Computed values

crystal	symmetry	theory	near-Fermi-level density of states (DOS, window half-width ≈ 0.4 eV) [states/eV per atom]
hexagonal tungsten phosphide (WP)	P-6m2	TPSS	0.397